Simulation summary

With HSE06-D3(BJ)//r²SCAN+rVV10, we obtain for the ligand transfer F* + SiHCl(CH3)2 → Cl* + SiHF(CH3)2, which hands Cl to a top Hf atom (originally bonded to 6 F) on HfOF2 (amorphous) (1.39 nm² slab cell) (remark: not checked against measurements; one site of one small amorphous model) an adsorption energy before reaction (negative if bound) of -0.99 eV, a ΔE (separated reactants → separated products) of -0.13 eV, a reaction energy to the adsorbed products, referenced to the separated reactants, excluding desorption of -0.80 eV and a product desorption energy of 0.67 eV.